First-principles data

The aluminum–aluminum complex (AlSi–AlSi) in sinoite (Si2N2O) (charge -1, spin 1/2, about C1 symmetry, nucleus: Si with 1 O at 1.62 Å and 3 N at 1.71 to 1.73 Å, 1.73 Å from the atom with the most spin) was studied in HSE06 (remark: the isotropic part lacks core polarization), where its isotropic ²⁹Si hyperfine parameter A_iso equals 31.2 MHz and its ²⁹Si dipolar hyperfine coupling T (A∥ = a_iso + 2T) equals -0.44 MHz.
A complex of a vanadium-for-silicon substitution and a boron-for-carbon substitution in 4H-SiC (4H polytype, charge -1, spin 1/2, on the quasi-cubic site of C and the quasi-cubic site of Si, about Cs symmetry, nucleus: Si with 3 C at 1.90 to 1.92 Å and 1 B at 1.92 Å, 3.21 Å from the atom with the most spin, mean of 2 alike) was studied in r²SCAN on HSE06 geometries (remark: a mean over unlike nuclei or directions; sensitive to the k-mesh; the isotropic part lacks core polarization), where its isotropic ²⁹Si hyperfine parameter A_iso equals -39.5 MHz and its ²⁹Si dipolar hyperfine coupling T (A∥ = a_iso + 2T) equals -1.65 MHz.
Within DD-PBE0 on HSE06 geometries, the hydrogen–selenium complex (H_{i}–Se_{Si}) in c-Si (charge 0, spin 1/2, about C3v symmetry, nucleus: Si with 1 H at 1.53 Å and 3 Si at 2.33 Å, 4.59 Å from the atom with the most spin) (remark: the cell is far too small for this state; the isotropic part lacks core polarization) is found to have an isotropic ²⁹Si hyperfine parameter A_iso of -32.1 MHz and a ²⁹Si dipolar hyperfine coupling T (A∥ = a_iso + 2T) of -0.08 MHz.
Within DD-PBE0 on HSE06 geometries, the hydrogen–tin complex (H_{i}–Sn_{Ge}) in zincblende SiGe (space group F-43m, cubic) (an ordered alloy, charge 0, spin 1/2, about C3v symmetry, nucleus: Si with 4 Ge at 2.40 to 2.41 Å and 1 H at 2.53 Å, 5.93 Å from the atom with the most spin, mean of 3 alike) (remark: this charge is never the stable one; sensitive to the k-mesh; the isotropic part lacks core polarization) is found to have an isotropic ²⁹Si hyperfine parameter A_iso of -1.09 MHz and a ²⁹Si dipolar hyperfine coupling T (A∥ = a_iso + 2T) of -3.42 MHz.
Within HSE06, Si on N's site next to Ti on Si's site in β-Si3N4 (space group P63/m) (charge +3, spin 1, on the N site with 3 Si at a mean 1.74 Å, about Cs symmetry, nucleus: Si with 4 N at 1.70 to 1.79 Å, 3.13 Å from the atom with the most spin, mean of 2 alike) (remark: the isotropic part lacks core polarization) is found to have an isotropic ²⁹Si hyperfine parameter A_iso of -2.03 MHz and a ²⁹Si dipolar hyperfine coupling T (A∥ = a_iso + 2T) of -0.45 MHz.
The silicon–lithium complex (SiGa–LiGa) in wurtzite GaN (space group P63mc, hexagonal) (charge +1, spin 1, about C1 symmetry, nucleus: Si with 4 N at 1.73 to 1.80 Å, part of the defect, 3.87 Å from the atom with the most spin) was studied in DD-PBE0 on HSE06 geometries (remark: the isotropic part lacks core polarization), where its isotropic ²⁹Si hyperfine parameter A_iso equals 1.11 MHz and its ²⁹Si dipolar hyperfine coupling T (A∥ = a_iso + 2T) equals -0.17 MHz.
Within r²SCAN on HSE06 geometries, Si on Zr's site next to interstitial H in monoclinic ZrO2 (space group P21/c) (charge 0, spin 1/2, about C1 symmetry, nucleus: Si with 3 O at 1.63 to 1.66 Å and 1 Zr at 2.87 Å, part of the defect and with the most spin) (remark: this charge is never the stable one; the isotropic part lacks core polarization) is found to have an isotropic ²⁹Si hyperfine parameter A_iso of -1055 MHz and a ²⁹Si dipolar hyperfine coupling T (A∥ = a_iso + 2T) of -55.0 MHz.
Within DD-PBE0 on HSE06 geometries, Os on Si's site in α-quartz SiO2 (space group P3221) (charge +2, spin 1, about C2 symmetry, nucleus: Si with 4 O at 1.58 to 1.72 Å, 3.27 Å from the atom with the most spin, mean of 2 alike) (remark: the ground state is unsure; the isotropic part lacks core polarization) is found to have an isotropic ²⁹Si hyperfine parameter A_iso of -2.99 MHz and a ²⁹Si dipolar hyperfine coupling T (A∥ = a_iso + 2T) of -0.88 MHz.